Calculated properties

Crystal & Space group & Case & Functional & Remark & Result \\
\hline
Y2BiO2 & I4/mmm & ε_biax = +2.4% in the (100) plane & r2SCAN meta-GGA & doubtful & energy relative to the unstrained cell 7.085 meV/atom \\
La2RhNi2 & Immm & - & DFT (PBEsol) & - & formation energy -0.44 eV/atom \\